DFT results

Within HSE06, PbSn2S2Se [Cmc21] is found to have a ΔE$_{f}$ of -0.4 eV/atom. Se1 Sn1 [P2$_{1}$/m] was studied in PBEsol (remark: doubtful: it includes the strain energy of another functional's geometry), where its ΔE$_{f}$ equals -0.4 eV/atom. In the lab, Se1 Sn1 (Pnma) shows a formation enthalpy of -94.1 kJ/mol (298 K).